DFT results

bilayer of GaSe-type GaInS2 (S-In-Ga-S from the bottom) on SnS2 midway between AbC AccA and AbC BaaB stacking, sites lettered from the bottom, anions in capitals, strained to a common lattice by LDA (remark: not checked against measurements) → energy relative to AbC AccA stacking 21.18 meV per unit cell, vdW gap d_vdW (atomic plane to atomic plane) 2.996 angstrom, potential step ΔV (upper minus lower vacuum) 413.9 mV
bilayer of GaSe-type Ga2SSe (Se-Ga-Ga-S from the bottom) on HfS2 in AbC BaaB stacking, sites lettered from the bottom, anions in capitals, strained to a common lattice by rev-vdW-DF2 (remark: not checked against measurements; sensitive to the choice of valence shells) → energy relative to AbC AccA stacking 14.96 meV per unit cell, vdW gap d_vdW (atomic plane to atomic plane) 3.178 angstrom
bilayer of GaSe-type GaInSe2 (Se-Ga-In-Se from the bottom) on SnSe2 in AbC BaaB stacking, sites lettered from the bottom, anions in capitals, strained to a common lattice by rev-vdW-DF2 (remark: not checked against measurements; sensitive to the choice of valence shells) → energy relative to AbC AccA stacking 4.14 meV per unit cell, vdW gap d_vdW (atomic plane to atomic plane) 3.066 angstrom